{"formula": "In₃P₂As", "sg": "Cc, monoclinic", "xc": "MVS", "me* [m_0]": 0.11}
{"formula": "FeAlF₆", "sg": "P3̄1c, trigonal", "case": "Al(Fe)⁰ center, 48 atoms per supercell", "xc": "PBEsol", "total spin magnetic moment of the cell [μ_B]": 25, "maximum local spin moment [μ_B]": 4.069}
{"formula": "HfH2Se2", "sg": "C2/m", "case": "(110) surface, 13.2 Å film", "xc": "HSE06", "specific surface energy [J m-2]": 0.34}
{"formula": "VPd", "sg": "Pnma, orthorhombic", "case": "(110) surface plane, t_film = 9.8 Å", "xc": "r2SCAN", "remark": "doubtful: the cells may be in different spin or electronic states, so their differences needn't come from the stated change", "near-Fermi-level density of states (DOS, window half-width ≈ 0.2 eV) [states/eV per atom]": 0.827}
{"formula": "SrMgAu5", "sg": "I-4m2", "case": "(100) surface, 3.6 Å film", "xc": "r2SCAN", "specific surface energy [J m-2]": 1.03}
{"formula": "RhPdGa", "sg": "I4mm, tetragonal", "xc": "HSE06", "near-Fermi-level density of states (DOS, window half-width ≈ 0.4 eV) [states/eV per atom]": 0.413}
{"formula": "Ag₅Pb₂O₆", "sg": "P3̄1m, trigonal", "case": "As(Pb) center, dopant: As, 16.7%", "xc": "r2SCAN", "near-Fermi-level density of states (DOS, window half-width ≈ 0.4 eV) [states/eV per atom]": 0.122}
{"formula": "fluorite-type PtAl₂", "case": "Cd(Pt) center, 1/16 substitution", "xc": "MS0", "remark": "doubtful", "substitutional energy [eV]": 3.11}
{"formula": "Ca₂PtAl₃", "sg": "P6₃/mmc, hexagonal", "case": "v(Ca)⁰ center, 36 atoms per supercell", "xc": "r2SCAN", "mean radial displacement of the defect's first coordination shell (positive outward) [angstrom]": -0.030, "max. displacement of host atoms [angstrom]": 0.184}
{"formula": "BaSr₂CrF₈", "sg": "P1̄, triclinic", "xc": "r2SCAN", "average volume per atom [Å^3/atom]": 16.5}
{"formula": "Pd₇AlGe₂", "sg": "I4/mmm, tetragonal", "case": "(100) surface plane, t_film = 6.0 Å", "xc": "r2SCAN", "specific surface energy [J m-2]": 1.38}
{"formula": "Rh₂PtNi", "sg": "P4/mmm, tetragonal", "case": "Co(Ni) center, 1/8 substitution", "xc": "r2SCAN", "near-Fermi-level density of states (DOS, window half-width ≈ 0.4 eV) [states/eV per atom]": 1.106, "spin polarization ratio near the Fermi energy [%]": -31.63, "total spin magnetic moment of the cell [μ_B]": 18.92, "maximum local spin moment [μ_B]": 2.233}
{"formula": "Mg₅PdAl", "sg": "P4/mmm, tetragonal", "case": "Pd(Al)⁰ center, 56 atoms per supercell", "xc": "r2SCAN", "near-Fermi-level density of states (DOS, window half-width ≈ 0.4 eV) [states/eV per atom]": 0.344}
{"formula": "Pb₂RuBiO₆", "sg": "P2₁/c, monoclinic", "case": "(001) surface plane, t_film = 12.5 Å", "xc": "HSE06", "remark": "not the ground state", "total magnetic moment per atom [μB per atom]": 0.30}
{"formula": "CaGa4", "sg": "I4/mmm", "case": "(100) surface, 8.6 Å film", "xc": "r2SCAN+D3(BJ)-ATM", "calculated E_gap [eV]": 0.00}
{"formula": "Sr₂AlGeP", "sg": "P2₁/m, monoclinic", "case": "As(Ge) center, 1/8 substitution", "xc": "r2SCAN", "lattice parameter along the a axis [angstrom]": 7.534, "unit-cell parameter b [angstrom]": 4.247, "lattice parameter c [angstrom]": 9.412, "average nearest-neighbor distance at the 2-coordinate dopant site [angstrom]": 2.535, "volume change per atom [%]": -0.190}
{"formula": "Pt₂Pd₃Cu", "sg": "P4/mmm, tetragonal", "xc": "r2SCAN", "near-Fermi-level density of states (DOS, window half-width ≈ 0.2 eV) [states/eV per atom]": 1.446}
{"formula": "AuAg₆In₂", "sg": "C2/m, monoclinic", "xc": "HSE06", "E_f [eV per atom]": -0.10}
{"formula": "Ta₂Co₆B", "sg": "Fm3̄m, cubic", "case": "(111) surface plane, t_film = 16.9 Å", "xc": "MACE-MPA-0 (machine-learned potential)", "specific surface energy [J m-2]": 2.45}
{"formula": "RuTlF6", "sg": "R-3", "case": "Co substituting for Ru, 1 in 4", "xc": "PBEsol+U", "total spin magnetic moment of the cell [μ_B]": 13, "maximum local spin moment [μ_B]": 3.504}
{"formula": "Cs₃BP₂", "sg": "C2/c, monoclinic", "xc": "HSE06", "calculated E_gap [eV]": 2.36}
{"formula": "Ta₂GaC MAX phase", "sg": "P6₃/mmc, hexagonal", "case": "Ni(Ga) center, 1/8 substitution", "xc": "PBEsol", "near-Fermi-level density of states (DOS, window half-width ≈ 0.4 eV) [states/eV per atom]": 0.381}
{"formula": "B6C", "sg": "R-3m", "case": "Ge substituting for C, 1 in 8", "xc": "r2SCAN", "near-Fermi-level density of states (DOS, window half-width ≈ 0.4 eV) [states/eV per atom]": 0.113}
{"formula": "K₅AuP₂", "sg": "R3̄m, rhombohedral", "case": "(112̄0) surface plane, t_film = 11.1 Å", "xc": "HSE06", "electron affinity χ [eV]": 1.77}
{"formula": "Ge₃Si₃N₈", "sg": "R3, rhombohedral", "case": "Bi(Ge) center, 1/6 substitution", "xc": "r2SCAN", "substitutional energy [eV]": 4.87}
{"formula": "ZrZn₃", "sg": "P6₃/mmc, hexagonal", "case": "(0001) surface plane, t_film = 10.8 Å", "xc": "LDA", "remark": "doubtful: it includes the strain energy of another functional's geometry", "specific surface energy [J m-2]": 1.76}
{"formula": "Pb₂CdSnS₄", "sg": "Pmm2, orthorhombic", "case": "Sn(Cd)⁰ center, 32-atom supercell, referenced to the pure elements", "xc": "HSE06", "E_f [eV]": 0.52}
{"formula": "BeZnHg₃Te₅", "sg": "Pm, monoclinic", "xc": "LC-ωPBE", "calculated E_gap [eV]": 5.18}
{"formula": "Fe₆ZrGe₄", "sg": "R3̄m, rhombohedral", "case": "(0001) surface plane, t_film = 13.1 Å", "xc": "r2SCAN+rVV10", "remark": "not the ground state", "specific surface energy [J m-2]": 1.78}
{"formula": "Ca₄RhAg₃", "sg": "R3̄m, rhombohedral", "xc": "PBEsol", "E_f [eV per atom]": -0.29}
{"formula": "Y4IrSi7", "sg": "Cmcm", "case": "far pair", "xc": "r2SCAN", "remark": "doubtful: the cell, or its vacuum, may be too small for this result", "pair interaction energy (negative = attractive) [eV]": 0.805}
{"formula": "WTiO4", "sg": "I-4m2", "case": "N substituting for O (next to 2 Ti and 1 W), 12.5% N", "xc": "r2SCAN", "average nearest-neighbor distance at the 3-coordinate dopant site [angstrom]": 1.908}